Crystal, Space group, System, Method, N(E) within ~0.2 eV of E_F [states/eV per atom]
hafnium(III) nitride, Fm-3m, on the lattice of NbN, DFT (PBEsol), 0.273
cubic SrVO3, Pm-3m, -0.5% biaxial strain in the (110) plane, DFT-LDA, 0.333